First-principles data

At the r2SCAN meta-GGA level, Ti$_2$NbCo$_8$Cu in Pmm2, orthorhombic shows a calculated band-gap energy of 0.00 eV.
According to GGA-PBE, Cu$_4$SbAs in P4mm, tetragonal (under biaxial strain of +2.25% in the (001) plane, other dimensions fixed) has a calculated band-gap energy of 0.00 eV.